DFT results

EAM (force field) run on AuCu2Ti (space group F-43m, no. 216) finished: V/N = 15 Å³ per atom
r²SCAN run on PtZrTiS6, nanosheet, on the lattice of HfZrTiS6 finished: E_vac − E_VBM = 6.7 eV
LDA run on In4Sb3P (space group P-43m), -0.75% uniaxial strain along [110] finished: density = 5.716 g cm⁻³, average nearest-neighbor distance = 2.652 angstrom, shortest Sb–X distance (X in the first shell) = 2.770 angstrom, longest Sb bond length in the first coordination shell = 2.775 angstrom, mean lateral strain ε_lat = 0.235 %
GGA-PBEsol run on NiAs-type NiSb finished: D(E) averaged from about 0.2 eV below to about 0.2 eV above EF = 0.504 states/eV per atom, average vF = 6.154 10⁵ m/s, melting temperature Tm = 1337 K; vs experiment: melting point 1147 °C (hexagonal)